Calculated properties

[PBEsol] tungsten ditelluride (WTe₂), atomically thin sheet, +4% in-plane uniaxial strain perpendicular to the shortest lattice vector: calculated band gap = 0.00 eV
[PBE] potassium scandium zirconium oxide (KScZr₂O₆) [P4/mmm]: ρ_calc = 4.368 g/cm^3, average nearest-neighbor distance = 2.200 Å, lattice constant a = 4.084 Å, c-axis lattice parameter = 8.262 Å, mean Zr-site bond distance (CN = 6) = 2.071 Å
[r2SCAN+rVV10] BST50 (BaSrTi₂O₆) [P4/mmm]: calculated band gap = 2.10 eV [measured: Ba0.5Sr0.5TiO3 (alloy, Pm-3m): optical gap 3.05 eV (film, spin-coated at 5500 rpm on Si, annealed at 850 C, Tauc plot from reflectance)]
[SevenNet-l3i5 (machine-learned potential)] Al₆PAs₅ [P3m1]: ΔEf = -0.53 eV/atom
[MACE-MPA-0 (machine-learned potential)] Ge₃Si [P3m1]: ΔEf = 0.01 eV/atom
[GFN1-xTB (tight binding)] SiSn [R3̄m]: minimum optical phonon frequency ω_min at the Γ point (imaginary modes negative) = 37.33 1/cm
[rVV10] FeBN2 [P-6m2] (remark: without LO-TO splitting): highest optical phonon frequency at Γ = 1123 1/cm
[LDA] Ni4PtGe3 [Pm]: ρ_calc = 10.76 g/cm^3, average nearest-neighbor distance = 2.338 Å, lattice constant a = 4.856 Å, b-axis lattice constant = 3.856 Å, c-axis lattice parameter = 5.423 Å, angle between the a and c axes of the conventional cell = 100.0 degrees